Calculations on MnGa2I4Br4 (C2/m) with r2SCAN+U+rVV10 yield an effective mass of electrons of 0.76 m0. With r2SCAN+U+rVV10, we obtain for MnB$_2$I$_8$ (C2/m) an effective mass of electrons of 1.20 m0. Calculations on SrCaFe$_2$O$_5$ (Pna2$_1$) with r2SCAN+U yield an effective mass of electrons of 13.00 m0. Calculations on BaSiO3 (C2/c) with r²SCAN yield an effective mass of electrons of 0.48 m0.